compound; system; functional; remark; result
reaction HfH(cyclo[CCHCHCHCH])(NH)* → HfH(NH)* + cyclo[CCHCHCHCH]* on Hf/N-terminated HfN(100); -; r²SCAN+rVV10//rev-vdW-DF2; "the same calculation in rev-vdW-DF2 missed its lab check; a much lower path may exist"; activation barrier from the adsorbed reactant 2.19 eV
reaction RuCp2* → Ru(Cp)* + (Cp)* on Al-terminated RuAl(100) precovered with 2.5 (Cp) per nm²; lateral cell area: 1.61 nm²; r²SCAN+rVV10//rev-vdW-DF2; "the same calculation in rev-vdW-DF2 missed its lab check on clean surfaces' barriers; only an estimate, as no saddle converged"; "activation barrier from the adsorbed reactant 3.07 eV; energy of the transition state relative to the gas-phase reactant 2.36 eV"
surface reaction N2O* → N2* + O* over Mo(110) in the presence of 2.3 adsorbed acac groups per nm²; 1.75 nm² cell, acac: acetylacetonate; RPBE//rev-vdW-DF2; "the layer rearranges into a higher form than its reference, and a lower one may exist; an adsorbed state may be short-lived; it may split as it lands; the layer has a lower arrangement that the search missed"; activation barrier from the adsorbed reactant 0.03 eV
the reaction HCOOH* → HCOO* + H* on Ru(0001) precovered with 5.9 O per nm²; 1.02 nm² cell; optB88-vdW//rev-vdW-DF2; the same calculation in rev-vdW-DF2 missed its lab check on clean surfaces' barriers; "activation barrier from the adsorbed reactant 0.58 eV; reverse activation barrier from the separately adsorbed products 0.98 eV; energy of the transition state less that on the clean surface, both relative to the gas 0.07 eV"
surface reaction HCOOH* → COOH* + H* over Ir(111) in the presence of 1.9 adsorbed acac groups per nm²; 1.61 nm² cell, acac: acetylacetonate; rev-vdW-DF2; this method missed its lab check on clean surfaces' barriers; "activation barrier from the adsorbed reactant 0.46 eV; reverse activation barrier from the separately adsorbed products 1.35 eV"
reaction chd* → cyclo[CH2CHCHCHCHCH]* + H* on Rh(111) precovered with 1.9 acac per nm²; 1.57 nm² cell, acac: acetylacetonate, chd: 1,3-cyclohexadiene; RPBE//rev-vdW-DF2; -; activation barrier from the adsorbed reactant 0.47 eV
N(CH3)2* → CH3NCH2* + H* on N-precovered, Si-terminated Mo3Si(110) (14.8 N/nm²); lateral cell area: 1.35 nm²; r²SCAN+rVV10//rev-vdW-DF2; "the same calculation in rev-vdW-DF2 missed its lab check on clean surfaces' barriers; the surface itself rearranges; the layer rearranges into a lower form than its reference; the layer has a lower arrangement that the search missed; counts from the reactant's rearranged layer; may include a further rebuilding of the surface"; activation barrier from the adsorbed reactant 1.23 eV
reaction Ti(cyclo[CCHCHCHCH])Cl3* → TiCl3* + cyclo[CCHCHCHCH]* on Si/Ti-terminated C54-TiSi2(131) (axes a < b < c); -; r²SCAN+rVV10//rev-vdW-DF2; "the same calculation in rev-vdW-DF2 missed its lab check; an adsorbate's ring lies on the surface, and has nearly left its metal; close to its periodic image, so may depend on the cell's size; the saddle has no imaginary mode on a rigid slab; the barrier may be too low, as DFT didn't follow the whole path; the saddle is mainly another motion than the bond's breaking"; activation barrier from the adsorbed reactant 1.22 eV
CH3C(CH2)NCHCH* → CH2C(CH2)NCHCH* + H* on the Ni/Si-terminated NiSi(010) surface (lattice parameters b < a < c); -; optB88-vdW//rev-vdW-DF2; the same calculation in rev-vdW-DF2 missed its lab check; activation barrier from the adsorbed reactant 0.80 eV
SiH3SiH2SiH2* → SiH3SiH2* + SiH2* on the Si-terminated HfSi(210) surface (b < c < a); -; r²SCAN+rVV10//rev-vdW-DF2; "the same calculation in rev-vdW-DF2 missed its lab check; an adsorbate has partly split; the saddle has no imaginary mode on a rigid slab"; activation barrier from the adsorbed reactant 0.25 eV
the reaction Al(N(CH3)2)2* → Al(N(CH3)2)* + N(CH3)2* on Al/Cu-terminated θ-CuAl2(101); -; optB88-vdW//rev-vdW-DF2; "the same calculation in rev-vdW-DF2 missed its lab check; the surface itself rearranges"; activation barrier from the adsorbed reactant 0.38 eV
Cl–H bond cleavage in HCl* on Al-terminated Al3Ta(110) precovered to 9.3 C per nm²; lateral cell area: 1.4 nm²; optB88-vdW//rev-vdW-DF2; "the same calculation in rev-vdW-DF2 missed its lab check on clean surfaces' barriers; the surface itself rearranges; an adsorbed state may be short-lived; the layer has a lower arrangement that the search missed; the barrier may be far too high, as the path may not begin at the reactant's lowest pose; the layer rearranges into a higher form than its reference, and a lower one may exist; the search may have missed a lower arrangement of the layer; may include a further rebuilding of the surface"; activation barrier from the adsorbed reactant 0.50 eV
CoH(PF3)4* → Co(PF3)4* + H* on I-precovered, Si-terminated CoSi2(111) (4.7 I/nm²); lateral cell area: 1.49 nm²; optB88-vdW//rev-vdW-DF2; the same calculation in rev-vdW-DF2 missed its lab check on clean surfaces' barriers; "activation barrier from the adsorbed reactant 0.67 eV; energy of the transition state relative to the gas-phase reactant -0.01 eV; energy of the transition state less that on the clean surface, both relative to the gas -0.15 eV"
decomposition of surface-bound Al(CH2CHCH2)(C2H5)2 to surface-bound Al(CH2CHCH2)(C2H5) and C2H5 on aluminum-terminated NiAl(100); -; RPBE//rev-vdW-DF2; -; "activation barrier from the adsorbed reactant 0.49 eV; energy of the transition state relative to the gas-phase reactant -0.73 eV"
reaction Al(CH3CH(CH2)CH3)F2* → Al(CH3CH(CH2)CH3)F* + F* on Al-terminated D023-ZrAl3(110); -; r²SCAN+rVV10//rev-vdW-DF2; the same calculation in rev-vdW-DF2 missed its lab check; "activation barrier from the adsorbed reactant 0.56 eV; energy of the transition state relative to the gas-phase reactant -1.85 eV"
*CH3Cl → *CH3 + *Cl on Ni2Al3(10-11) (Al-terminated); -; RPBE//rev-vdW-DF2; -; "activation barrier from the adsorbed reactant 0.23 eV; energy of the transition state relative to the gas-phase reactant 0.20 eV"